First-principles data

CuAu-ordered GaAlN2 (space group P-4m2), +3% biaxial strain in the (110) plane
functional: DFT (PBEsol)
strain energy E_s: 14.76 meV atom⁻¹
average in-plane stress (tensile positive): 7.035 GPa

ordered Sn0.5Ge0.5Se0.5Te0.5 (space group Pmm2)
functional: DFT (PBEsol)
bulk modulus B_0: 43 GPa